Calculated properties

With r²SCAN ΔSCF on r²SCAN+rVV10 geometries, we obtain for a C atom (bonded to H, 2 C and Ga; one of 3 alike) of intact adsorbed Ga(iPr)3 on α-cristobalite SiO₂(101) slab with single (Q3) silanols at a coverage of 4.9 nm⁻² (coverage 0.61 per nm²) (remark: its lab check passed, but had no case like this) a C 1s core ionization energy (relative to the vacuum level of the surface with no adsorbate, calibrated using one experimental peak) of 288.78 eV.

Calculations on a C atom (bonded to 2 H and 2 C; one of 2 alike) of intact adsorbed Ru(EtCp)2 on amorphous HfO2 with 6.7 F per nm² (coverage 0.84 per nm²) with HSE06 ΔSCF on r²SCAN+rVV10 geometries (remark: its lab check passed, but had no case like this; one small patch, and a learned potential made the glass; the surface is metastable, as it has a lower form) yield a C 1s core ionization energy (relative to the vacuum level of the surface with no adsorbate, calibrated using one experimental peak) of 290.26 eV.